crystal  symmetry  system  theory  result
Ni3Li3TeO8  R-3m, no. 166  -2.4% biaxial strain in the (0001) plane  PBE  density of states within about 0.4 eV of the Fermi level 0.225 states/eV per atom; spin polarisation near the Fermi level 88.02 %; largest spin moment on one atom 1.314 μB
MoWNbC3  P3m1, no. 156  -  r2SCAN  density of states within about 0.4 eV of the Fermi level 0.360 states/eV per atom